crystal  symmetry  system  theory  remark  result
tetragonal As2BaCuZn  I-4m2  -  optB88-vdW  -  D(E) averaged from about 0.4 eV below to about 0.4 eV above EF 0.400 states/eV per atom
YScCu2  P4/mmm  -  WC  -  D(E) averaged from about 0.4 eV below to about 0.4 eV above EF 0.788 states/eV per atom
WMo2  C2/m  Pb substituting for Mo (next to 4 Mo and 4 W), 1 in 24  r²SCAN  -  D(E) averaged from about 0.4 eV below to about 0.4 eV above EF 0.525 states/eV per atom
monoclinic NbSSe  Pm  Bi-for-Nb substitution (BiNb) (next to 2 S and 4 Se), x_Bi = 25%  PBE+D3(BJ)  -  D(E) averaged from about 0.4 eV below to about 0.4 eV above EF 0.504 states/eV per atom
alpha-BiLi  -  -  PBEsol  -  D(E) averaged from about 0.4 eV below to about 0.4 eV above EF 0.326 states/eV per atom
rhombohedral HfMgP2  R-3m  Se-for-P substitution (SeP), 1 in every 14 substituted  LDA  -  D(E) averaged from about 0.4 eV below to about 0.4 eV above EF 0.193 states/eV per atom
monoclinic CHf4N3  C2/m  Zr-for-Hf substitution (ZrHf) (next to 1 C and 5 N), x_Zr = 25%  AM05  -  D(E) averaged from about 0.4 eV below to about 0.4 eV above EF 0.271 states/eV per atom
LaLuTe6  -  Se-for-Te substitution (SeTe) (next to 1 La and 4 Lu) in a sheet, +2.4% in-plane biaxial strain, 16.7% Se doping  revPBE  doubtful  D(E) averaged from about 0.4 eV below to about 0.4 eV above EF 0.308 states/eV per atom
hexagonal C2NbW  P-6m2  neutral antisite W on the Nb sublattice (WNb), cell size N_atoms = 32  PBEsol  -  D(E) averaged from about 0.4 eV below to about 0.4 eV above EF 0.366 states/eV per atom
L12 HfRh3  -  Sc-for-Hf substitution (ScHf), 1 in every 8 substituted  PBE  -  D(E) averaged from about 0.4 eV below to about 0.4 eV above EF 0.935 states/eV per atom
Si4GeSn3  P2  Bi substituting for Si (site 1 of 3), 25% Bi  LDA  -  D(E) averaged from about 0.4 eV below to about 0.4 eV above EF 0.196 states/eV per atom
tetragonal NZr2  P42/mnm  neutral N vacancy (VN), cell size N_atoms = 24  PBEsol  doubtful: the average over energy may be far from the value at the Fermi level itself, and can even change the other way  D(E) averaged from about 0.4 eV below to about 0.4 eV above EF 0.634 states/eV per atom
rhombohedral Bi3Se4  R-3m  neutral Se vacancy (VSe) (6-fold site), cell size N_atoms = 28  PBE+D3(BJ)  doubtful  D(E) averaged from about 0.4 eV below to about 0.4 eV above EF 0.130 states/eV per atom
rhombohedral As2GeZn  R3m  neutral antisite As on the Ge sublattice (AsGe), cell size N_atoms = 28  PBEsol  -  D(E) averaged from about 0.4 eV below to about 0.4 eV above EF 0.211 states/eV per atom
orthorhombic AsPTa2  Imm2  -  PBE  -  D(E) averaged from about 0.4 eV below to about 0.4 eV above EF 0.201 states/eV per atom
orthorhombic Mo3NbS8  Pmm2  neutral antisite Nb on the Mo sublattice (NbMo) (site 2 of 3), cell size N_atoms = 24  PBE+D3(BJ)  doubtful  D(E) averaged from about 0.4 eV below to about 0.4 eV above EF 0.364 states/eV per atom
cubic Ge7Sn  P-43m  neutral Ge vacancy (VGe) (next to 4 Ge), cell size N_atoms = 32  PBE  -  D(E) averaged from about 0.4 eV below to about 0.4 eV above EF 0.236 states/eV per atom
Ti8C5  R-3m  -  PBEsol  -  D(E) averaged from about 0.4 eV below to about 0.4 eV above EF 0.501 states/eV per atom
hexagonal HSnV  P-6m2  -  MS2  -  D(E) averaged from about 0.4 eV below to about 0.4 eV above EF 0.689 states/eV per atom
trigonal HfN3TiZr  P3m1  neutral N vacancy (VN) (next to 3 Hf and 3 Zr), cell size N_atoms = 24  optB88-vdW  -  D(E) averaged from about 0.4 eV below to about 0.4 eV above EF 0.389 states/eV per atom
monoclinic CoNiPt2  P2/m  neutral Pt vacancy (VPt) (site 1 of 2), cell size N_atoms = 32  PBEsol  -  D(E) averaged from about 0.4 eV below to about 0.4 eV above EF 1.335 states/eV per atom; degree of spin polarisation around EF -48.02 %; net spin magnetization integrated over the cell 26.56 μ_B; highest spin magnetic moment among all atomic sites 1.962 μ_B
TaWMoP3  P3m1  Ti substituting for Ta, 1 in 4  r²SCAN  -  D(E) averaged from about 0.4 eV below to about 0.4 eV above EF 0.394 states/eV per atom
cubic AuGaLi2  F-43m  Pb-for-Ga substitution (PbGa), x_Pb = 25%  PBE  -  D(E) averaged from about 0.4 eV below to about 0.4 eV above EF 0.273 states/eV per atom
CNb2Sn MAX phase  -  Pb-for-Sn substitution (PbSn), 1 in every 8 substituted  PBEsol  -  D(E) averaged from about 0.4 eV below to about 0.4 eV above EF 0.488 states/eV per atom
trigonal FeNi4Pt  P3m1  -  PBEsol  -  D(E) averaged from about 0.4 eV below to about 0.4 eV above EF 1.311 states/eV per atom; degree of spin polarisation around EF -56.46 %; highest spin magnetic moment among all atomic sites 2.511 μ_B
orthorhombic Al12Nb3Ta  Pmmm  Zr-for-Nb substitution (ZrNb) (site 2 of 2), 1 in every 6 substituted  PBE  -  D(E) averaged from about 0.4 eV below to about 0.4 eV above EF 0.201 states/eV per atom
rhombohedral C2SiTa  R3m  neutral Si vacancy (VSi), cell size N_atoms = 28  PBEsol  -  D(E) averaged from about 0.4 eV below to about 0.4 eV above EF 0.279 states/eV per atom
tetragonal CoNi3Ta8  P422  -  PBEsol  -  D(E) averaged from about 0.4 eV below to about 0.4 eV above EF 0.914 states/eV per atom
rhombohedral MnPd2Sb2Ti  R3m  -  LDA  -  D(E) averaged from about 0.4 eV below to about 0.4 eV above EF 0.375 states/eV per atom; degree of spin polarisation around EF 27.24 %; highest spin magnetic moment among all atomic sites 3.909 μ_B
tetragonal As4La3Y  I4/mmm  Sc-for-Y substitution (ScY), 1 in every 4 substituted  PBE  -  D(E) averaged from about 0.4 eV below to about 0.4 eV above EF 0.143 states/eV per atom
orthorhombic Hf4SnZr3  Pmm2  neutral Zr vacancy (VZr) (site 3 of 3), cell size N_atoms = 32  PBE  -  D(E) averaged from about 0.4 eV below to about 0.4 eV above EF 0.992 states/eV per atom
tetragonal Ge3Pb  P-4m2  neutral Ge vacancy (VGe) (next to 4 Ge), cell size N_atoms = 32  r²SCAN  -  D(E) averaged from about 0.4 eV below to about 0.4 eV above EF 0.331 states/eV per atom